1. isolated slab with 6 metal-atom layers built from bulk ferroelectric Pca21 ZrO2 in the (001) orientation, slab at +3% equibiaxial strain, polar axis along [001], coverage of 1 OH⁻ (positive face) and 1 H⁺ (negative face) per 28 Å²: one-shot HSE06 on r2SCAN+rVV10 orbitals and geometries (remark: this method missed its lab check; sensitive to the arrangement of H; the k-mesh can miss a band edge) ionisation energy (from the bulk band edge, polarization's positive face) 7.58 eV, ionisation energy (from the bulk band edge, polarization's negative face) 7.09 eV
2. a free-standing (001) film of 6 cation layers cut from tetragonal (P42/nmc) Hf0.5Zr0.5O2, indexed on a 3.6 × 3.6 × 5.2 Å cell, Hf and Zr in alternate planes, with 4 H2O taken up on each face per 26 Å² cell: HSE06 on r2SCAN+rVV10 geometries (remark: not checked against measurements; the film left that phase as it relaxed, and what it became depends on the search; some molecules are loosely bound and turn easily; sensitive to the arrangement of H; the k-mesh can miss a band edge) ionisation energy (mean of both faces) 8.04 eV, electron affinity (mean of both faces) 2.21 eV, calculated band gap (counting any surface states) 5.82 eV
3. a free-standing (110) film of 4 cation layers cut from polar orthorhombic (Pmn21) HfO2, indexed on a 3.4 × 5.1 × 3.8 Å cell, bare: HSE06 on r2SCAN+rVV10 geometries (remark: this method missed its lab check; the k-mesh can miss a band edge) ionisation energy (from the bulk band edge, mean of both faces) 7.88 eV
4. freestanding anatase-phase (I41/amd) TiO2 nanosheet with (100) faces and 3 cation layers, zero adsorbate coverage: HSE06 on r2SCAN+rVV10 geometries (remark: this method missed its lab check; it may have no barrier to the lower form; only metastable; the k-mesh can miss a band edge) ionisation energy (from the bulk band edge, mean of both faces) 7.75 eV